compound  symmetry  functional  computed smallest direct band-gap energy Eg,dir [eV]  computed Eg^SOC [eV]
Ga2TeS2  Cc  HSE06  1.38  1.31